First-principles data

[rev-vdW-DF2] SiH₃SiH₂SiH₂ on the Si-terminated CoSi₂(111) surface with a precoverage of 3.4 EtCp per nm², A = 1.49 nm² (remark: the layer has a lower arrangement that the search missed): d(Si_ads–Co_surf), shortest = 2.33 Å, shortest adsorbate-surface Si-Si bond length = 2.61 Å, longest Si–H bond in the adsorbed species = 1.53 Å, d_max(Si-Si) within the adsorbate = 2.38 Å
[ωB97X-D3(BJ)] gaseous Mg(EtCp)(NH2)⁺, doublet, cation of: amido(ethylcyclopentadienyl)magnesium: E_ZPE = 4.483 eV
[r²SCAN] a-InZnO (In:Zn = 1:3), O atom (bonded to 4 Zn at 1.86 to 2.04 Å), defect-free quenched configuration #7 (remark: such values missed their lab check; a learned potential made the glass): C_Q (e²qQ/h) of ¹⁷O = 1.66 MHz, asymmetry ηQ of the quadrupole coupling tensor = 0.59
[PBE0-D3(BJ)/SMD//B3LYP-D4] aqueous-phase Si–N bond breaking by H₃PO₄ in silicon nitride modeled by the SiF₃-N(SiH₃)₂ cluster, associative pathway, 2 additional explicit waters, etchant concentration 1 mol/L (remark: this method missed its lab check): G(TS4) − G(separated reactants) for Si–O bond formation at 25 °C = 42.3 kJ mol⁻¹, free energy of the adduct INT4 relative to the isolated reactants at 25 °C = 6.0 kJ mol⁻¹, relative Gibbs energy of TS5 (H transfer, 25 °C, separated reactants = 0) = 5.5 kJ mol⁻¹, G_rel of the 5th intermediate (adduct, T = 25 °C, referenced to separated reactants) = 3.5 kJ mol⁻¹, Gibbs energy of the sixth transition state relative to the separated reactants (Si-N breaks and H transfer, 25 °C) = 22.1 kJ/mol, free energy of the product complex with respect to the isolated reactants at 25 °C = -15.4 kJ mol⁻¹
[r2SCAN on HSE06 geometries] C (space group Fd-3m), Ru on C's site, charge +1, spin 1/2, about D2d symmetry, nucleus: C with 4 C at 1.51 to 1.56 Å, 2.58 Å from the atom with the most spin, mean of 8 alike (remark: not a gapped ground state in this method; in a test radical the isotropic part was over 25% off the all-electron value): carbon-13 contact hyperfine coupling = 4.62 MHz, b(¹³C) (where A∥ = a + 2b) = 0.87 MHz
[rev-vdW-DF2] chd adsorbed on Ru(0001) precovered with 1.3 PhEt per nm², 1.59 nm² cell, PhEt: ethylbenzene, chd: 1,3-cyclohexadiene: net Bader charge of the adsorbate = -0.42 e, adsorption-induced work function shift Δφ = -0.41 eV, highest-frequency harmonic mode of the adsorbate = 3033 1/cm
[DD-r2SCAN] cubic CaF₂, F-F pair (Fᵢ–Fᵢ), minimum-energy configuration at every charge state (remark: the spin is unsure; the supercell may bias an open shell's anisotropy; not checked against measurements): lowest eigenvalue of the elastic dipole tensor in charge state +1, with the Fermi level at the VBM (positive for lattice expansion) = 8.9 eV, intermediate principal value of the force dipole tensor (elastic dipole, positive for dilation of the crystal) in the +1 charge state, EF at the valence band top = 10.9 eV, largest principal elastic dipole component, q = +1, Fermi level referenced to and set at the VBM (positive sign for lattice dilation) = 11.7 eV
[B3LYP-D4/C-PCM with 12 explicit outer waters] aqueous [Ga(H2PO4)3(H2O)3], octahedral, singlet, ligand bound by 3 phosphoryl O, protonated at phosphoryl O ×6; ligand, in any protonation state: phosphate: average bond distance between Ga and the phosphoryl O of the ligand = 1.930 Å, mean Ga–O(aqua) distance = 2.053 Å, number of solute–outer water hydrogen bonds with the solute as donor = 7, number of solute–outer water hydrogen bonds with the solute as acceptor = 7
[r2SCAN ΔSCF on r2SCAN+rVV10 geometries] silicon (100) surface in the 2×1 reconstruction with one fluorine atom bonded to each dimer atom, surface Si atom (bonded to F and 2 Si, and to C of the adsorbate; 1.4 Å below the adsorbate-free surface's top heavy atom; one of 2 alike) beside reacted CF2 (inserted into a surface Si-Si bond), θ = 0.85 nm⁻² (remark: other products may be lower): Si 2p3/2 binding energy (referenced to the vacuum level of the adsorbate-free surface, calibrated to one measured line) = 106.86 eV, binding energy offset of the silicon 2p3/2 photoemission peak from the substrate's own peak = 1.32 eV, Si 2p3/2 initial-state shift vs. the substrate line = 0.66 eV, final-state contribution to the Si 2p3/2 core-level shift relative to the substrate peak = 0.66 eV
[HSE06 on r2SCAN geometries] amorphous In-Ga oxide (In:Ga = 1:5), Ga atom (bonded to 6 O; 3.74 Å from the defect) at an O vacancy holding one H (charge -1; as H on metal; the missing O was bonded to 1 In and 2 Ga; nearest metals Ga at 1.6 Å, Ga at 2.0 Å, In at 2.2 Å, Ga at 3.3 Å and Ga at 3.3 Å) (remark: such values missed their lab check; a learned potential made the glass; metals trap two of the electrons, and in HSE06 such forms are almost never as stable as charge +1): ⁷¹Ga QCC (C_Q) = 7.9 MHz
[HSE06 on r2SCAN+rVV10 geometries] vacancy-compensated Ba-doped Pca2₁ ZrO₂, Ba on 6.25% of cation sites and vacancies on 3.12% of O sites, film orientation (111), biaxial strain +2%, one Zr₃₀Ba₂O₆₂ SQS, switching path: uniform, via Pbcm, oxygen through the cation planes (remark: not checked against measurements; the polar phase is strongly distorted): polarisation switching barrier = 154.8 meV per formula unit
[DD-RSH-CAM] MgSe₄Zn₃ (space group P-43m), substitutional Er on the Zn site (Er(Zn)), ordered alloy (remark: this method missed its lab check): max. stable charge state q = 1 e, lowest stable charge state = 0.00 e
[ωB97M-V/SMD//B3LYP-D4 with no outer waters] [Pd(HSO₄)(H₂O)₃]+ in water, square planar, singlet, ligand bound by 1 sulfuryl O, protonated at sulfuryl O; ligand, in any protonation state: sulfate: IAO charge on Pd = 1.07 e, intrinsic atomic orbital charge on the hydrogen sulfate ligand = -0.68 e, average IAO charge per water ligand = 0.20 e, highest IAO charge on any H atom = 0.455 e
[rev-vdW-DF2//r2SCAN+rVV10] fluorinated anatase TiO₂(101) surface bearing 10.3 F per nm², reaction Ti(NMe2)2* + F* + Ga(NMe2)3(g) → Ti(NMe2)3* + GaF(NMe2)2(g) at a top Ti atom (originally bonded to 4 O and 2 F), cell area 1.16 nm² (remark: not checked against measurements; a state may be metastable): reaction energy of ligand uptake = 0.95 eV
[r2SCAN+rVV10] clean (-111) facet of m-ZrO₂, ligand transfer O* + COF2 → O-COF* + F*, which hands F to a top Zr atom (originally bonded to 6 O), cell area 1.33 nm² (remark: not checked against measurements; a higher saddle may lie on the way; a lower path may exist; the ligand ends on another atom; the saddle covers only a later part of the step): intrinsic barrier from the adsorbed state = 0.13 eV, energy of the transition state relative to the isolated reactants = -1.67 eV
[r²SCAN] diamond-cubic Ge (space group Fd-3m), P-Sn pair (P(Ge)–Sn(Ge)), C3v-symmetric defect of charge +1, computed at the measured unit-cell dimensions: P–Ge separation averaged over 3 neighbours of the defect's phosphorus atom (64-site supercell, single-k-point sampling) = 2.406 Å, net spin magnetic moment = 0 μ_B
[HSE06 on r2SCAN+rVV10 geometries] vacancy on the O sublattice at the 180° ferroelectric domain wall on (010) in polar orthorhombic (Pca2₁) HfO₂, with the tetragonal pattern kept and the polar layers in register, at -2% biaxial strain across the polar axis, charge +2, defect at (0.25, 0.75, 0.25) of the non-polar parent's cell, 3-fold O site, one defect per 52 Å² of wall (remark: not checked against measurements; the two domains differ here, though by symmetry they shouldn't; the periodic cell distorts the wall's potential step; the wall slides freely from some places; the wall is held partway through a step, so it depends on the defects' spacing; uncorrected for its images' field, which can attract the wall): domain-wall binding energy of the defect (positive = bound) = 0.716 eV
[r²SCAN] amorphous In-Zn oxide (In:Zn = 2:1), 13 O atoms (those within 4 Å of the defect) at an O vacancy holding one H (charge -1; as H on metal; the missing O was bonded to 4 In; nearest metals In at 2.0 Å, In at 2.2 Å, In at 2.3 Å, In at 2.6 Å and Zn at 3.5 Å) (remark: not checked against measurements; a learned potential made the glass; it may ionize in a larger cell; metals trap two of the electrons, and in HSE06 such forms are almost never as stable as charge +1; without the cell's charged background, about 0.2 eV higher per unit of positive charge): mean O 1s binding energy shift in the initial-state approximation, relative to the same atoms without the defect = -0.07 eV
[RPBE on r2SCAN geometries] NbSi2 (space group P6222), Mo migration by the interstitial mechanism (remark: not checked against measurements): migration barrier in all three dimensions = 0.83 eV, formation energy of the highest transition state for Mo migration, referenced to bulk Mo = 5.25 eV
[r2SCAN+rVV10//rev-vdW-DF2] reaction Ni(iPr-dad)2(g) + 1/2 [AlCl3]2(g) + 3/2 H2(g) → NiAl(s) + 2 iPr-dad(g) + 3 HCl(g), iPr-dad: 1,4-diisopropyl-1,4-diazabutadiene (remark: this method missed its lab check, putting depositions too far uphill): electronic contribution to the reaction energy = 3.43 eV, ΔG at 200 °C with each gas at 1 bar = 1.55 eV, ΔG at 300 °C with each gas at 1 bar = 1.18 eV, ΔG at 400 °C with each gas at 1 bar = 0.81 eV
[r2SCAN+rVV10//rev-vdW-DF2] elementary step *N₂H₄ → *NH₂NH + *H on Rh(211) in the presence of 1.7 adsorbed MeCp per nm², A = 1.78 nm² (remark: the same calculation in rev-vdW-DF2 missed its lab check on clean surfaces' barriers; the layer has a lower arrangement that the search missed; the slab's lower magnetic state isn't used): intrinsic activation energy of the surface step, from the adsorbed reactant = 0.70 eV, activation barrier for the back reaction starting from separately adsorbed products = 1.20 eV
[r2SCAN+rVV10//rev-vdW-DF2] the reaction Mo(PF3)3* → Mo(PF3)2* + PF3* on Si-terminated Mo5Si3(110) (remark: this method puts whole depositions too far uphill): reaction energy with each species adsorbed separately = 0.27 eV
[CCSD(T)//ωB97X-D3(BJ)] gas-phase dissociative electron attachment e⁻ + Ti(allyl)Cl3 → Ti(allyl)Cl2⁻ + Cl (remark: not checked against measurements; some of this molecule's thresholds have a large triples correction; a ground state's spin is unsure): Eth (thermochemical, 0 K) = 1.99 eV
[PBE0-D3(BJ)/SMD//B3LYP-D4] Si–N bond cleavage in SiF₃-N(SiH₃)₂ (silicon nitride cluster model) via acid hydrolysis with aqueous H₃O⁺, cluster-continuum, 1 added explicit waters, etchant at 1 M, addition–elimination via an adduct (remark: this method missed its lab check; with so few waters the separated reactants lie too high, so the etchant seems too reactive): reactant-complex free energy at 25 °C, referenced to the free reactants = 29.5 kJ mol⁻¹, first transition-state free energy referenced to the reactants at infinite separation (silicon–oxygen bond formation, 25 °C) = 93.7 kJ mol⁻¹, Gibbs energy change from the separated reactants to the first intermediate (adduct) at 25 °C = 82.8 kJ mol⁻¹, G(TS2) − G(separated reactants) for H transfer at 25 °C = 87.5 kJ mol⁻¹, Gibbs free energy of the second intermediate (adduct) relative to the separated reactants at 25 °C = 41.5 kJ mol⁻¹, Gibbs free energy change from the isolated reactants to the third transition state (coupled Si-N cleavage and H transfer) at 25 °C = 62.8 kJ mol⁻¹
[r2SCAN on r2SCAN+rVV10 geometries] bare Mo(110) surface, C atom (bonded to H and 2 C, and to Mo of the surface; one of 2 alike) of intact adsorbed Ru(EtCp)2, θ = 0.89 nm⁻² (remark: partly dissociated, with a bond stretched by over 18%): Bader atomic charge q(C) in the electronic ground state = -0.24 e, atoms-in-molecules (AIM) charge on C with the core vacancy present and its charge counted = -1.19 e, gain in QTAIM electron population of the adsorbate due to the core hole (exaggerates the charge transfer) = 0.87, range of initial-state C 1s core-level shifts among like atoms (max − min) = 0.17 eV
[harmonic transition-state theory on optB88-vdW//rev-vdW-DF2] AlH(CH₃)₂* → AlH(CH₃)* + CH₃* step on a mixed Al/Sc-terminated Al₃Sc(111) slab carrying 8.6 co-adsorbed CH₃ per nm² beforehand, A = 1.16 nm² (remark: the same calculation in rev-vdW-DF2 missed its lab check on clean surfaces' barriers): 200 °C forward rate constant, log10(k/s⁻¹) = -7.8, 300 °C forward rate constant, log10(k/s⁻¹) = -4.6, 400 °C forward rate constant, log10(k/s⁻¹) = -2.4, log₁₀ of the reaction probability per gas-surface collision at 300 °C, without blocking by the layer = -15.6
[r2SCAN+rVV10 on rescaled PBEsol geometries] Co (space group P63/mmc), step along [0001] on the (10-10) surface, unreconstructed, terrace ending in a close pair of planes, one layer high, from the vicinal (6-1-50) surface with terraces 13.5 Å wide, lowest-energy edge termination in PBEsol, whose least coordinated atom is Co with 7 neighbours (remark: such dipoles came out smaller than the few measured ones): step-edge dipole p_step per unit cell along the step (positive if the work function drops) = 0.144 D
[LDA on r2SCAN+rVV10 geometries] shorted metal-ferroelectric-metal structure of Pca2_1 Hf₀.₅Zr₀.₅O₂(001) with W(110) as top and bottom electrodes, 8 cation planes thick, ordered alloy, epitaxially strained bcc W, ideally abrupt interfaces, single polar domain, polarization with cubic fluorite as zero, directed toward the top, extra O atom between bottom-counted cation planes 4 and 5, one per 79 Å², neutral (remark: not checked against measurements): uncorrected formation energy of the extra O referenced to O₂ at 0 K = 0.90 eV
[r²SCAN] In₂O₃ in the amorphous phase, In atom (bonded to 6 O at 2.11 to 2.28 Å), defect-free quenched configuration #5 (remark: such values missed their lab check, which had only other elements; a learned potential made the glass): ¹¹⁵In C_Q = -171 MHz, asymmetry ηQ of the quadrupole coupling tensor = 0.52
[rev-vdW-DF2] a bilayer of α-In2Se3-type In2S3 (fourfold side up) on α-In2Se3-type In2S3 (fourfold side down) sliding from AbBcA BaCcB to AbBcA CbAaC stacking, at +2% biaxial strain, sites lettered from the bottom, anions in capitals (remark: the same calculation in r2SCAN+rVV10 missed its lab check): width of a shear domain wall in the Frenkel–Kontorova model = 2.97 nm
[r²SCAN] Cl interstitial in low-density amorphous InGaZnO₄ (4.75 g/cm³), charge -1, as a chloride ion, with Cl bonded to In at 2.60 Å, Zn at 2.71 Å (remark: a learned potential made the glass): highest defect-mode frequency in the harmonic, fixed-host approximation = 217 1/cm, Bader effective charge of that Cl = -0.69 e
[r²SCAN] amorphous In-Ga-Zn oxide (In:Ga:Zn = 5:1:6), In atom (bonded to 4 O and 1 H; to 5 O without the defect; 1.88 Å from the defect) at an O vacancy holding one H (charge -1; as H on metal; the missing O was bonded to 2 In and 1 Ga; nearest metals Ga at 1.6 Å, In at 1.7 Å, In at 2.4 Å, Zn at 3.3 Å and Zn at 3.7 Å) (remark: such values missed their lab check, which had only other elements; a learned potential made the glass; it may ionize in a larger cell; metals trap two of the electrons, and in HSE06 such forms are almost never as stable as charge +1): ¹¹⁵In C_Q = 251 MHz, asymmetry ηQ of the quadrupole coupling tensor = 0.41